First-principles data

Crystal	Space group	System	Theory	Remark	Isotropic ²⁷Al hyperfine coupling a [MHz]	Axial ²⁷Al hyperfine coupling b (A∥ = a + 2b) [MHz]
corundum (alumina)	-	Y<sub>Al</sub>-C<sub>O</sub> associate, charge 0, spin 1, about C1 symmetry, nucleus: Al with 5 O at 1.85 to 2.03 Å and 1 C at 1.93 Å, 1.93 Å from the atom with the most spin	HSE06	the isotropic part lacks core polarization	-25.3	1.51
wurtzite aluminum nitride	P6<sub>3</sub>mc	N<sub>i</sub>-N<sub>i</sub> associate, charge +1, spin 1/2, about C1 symmetry, nucleus: Al with 5 N at 1.78 to 2.28 Å, 2.28 Å from the atom with the most spin	HSE06	the isotropic part lacks core polarization	20.1	1.95